formula & space group & system & functional & hole effective mass (harmonic mean over directions) [m_0] \\
\hline
NiPtO4 & P-3m1 & -3% uniaxial strain along [0001] & r2SCAN+SOC & 2.508 \\
HgZn4SeTe4 & Cm & at 4.5 GPa & DFT (r2SCAN) & 0.387 \\
HfZr2Se6 & P-31c & -1% biaxial strain in the (0001) plane & GLLB-SC & 0.293 \\
Xe & Fm-3m & at 2 GPa & DFT (LDA) & 0.970 \\